According to r2SCAN+rVV10, a Pca2_1 HfO2 (110) slab in vacuum (8 cation layers) (polar axis: c, adsorbed HCl: 3 per face, cell area: 36 Å²) (remark: the same calculation in HSE06 missed its lab check; some molecules are loosely bound and turn easily; sensitive to the arrangement of H; the k-mesh can miss a band edge) has an ionisation energy (from the bulk band edge, face with the higher vacuum level) of 8.70 eV and an ionisation energy (from the bulk band edge, face with the lower vacuum level) of 8.52 eV.
At the one-shot HSE06 on r2SCAN+rVV10 orbitals and geometries level, a freestanding Hf0.5Zr0.5O2 membrane with (001) faces and 4 cation layers, derived from the monoclinic P21/c polymorph (Hf/Zr alternating plane by plane, after adsorption of 2 H2O per side per 27 Å² cell) (remark: this method missed its lab check; sensitive to the arrangement of H; the k-mesh can miss a band edge) shows an ionisation energy (from the bulk band edge, face with the higher vacuum level) of 7.16 eV and an ionisation energy (from the bulk band edge, face with the lower vacuum level) of 6.98 eV.